Formula, Case, Functional, Remark, "ΔE_B(In 1s, initial state) with respect to the pristine-film In average [eV]", Initial-state indium 1s core-electron binding energy minus that of the same atom without the defect [eV]
amorphous In-Ga oxide (In:Ga = 1:1), "In atom (bonded to 6 O; 2.52 Å from the defect) at an O vacancy holding two H (charge +2; as one H on metal and a hydroxyl; the missing O was bonded to 2 In and 2 Ga; nearest metals Ga at 2.0 Å, In at 2.3 Å, Ga at 2.3 Å, In at 3.0 Å and In at 3.3 Å)", DFT (r2SCAN), "not checked against measurements; a learned potential made the glass; without the cell's charged background, about 0.2 eV higher per unit of positive charge; with the core hole its sign may differ", -0.38, 0.43
amorphous 2:1:3 indium-gallium-zinc oxide, "In atom (bonded to 6 O; 3.64 Å from the defect) at interstitial H (charge +1; as a hydroxyl; nearest metals In at 2.6 Å, Ga at 2.6 Å, In at 2.7 Å, In at 3.1 Å and In at 3.2 Å)", DFT (r2SCAN), "not checked against measurements; a learned potential made the glass; includes a lasting rearrangement of the glass; without the cell's charged background, about 0.2 eV higher per unit of positive charge; with the core hole its sign may differ", -0.35, -0.01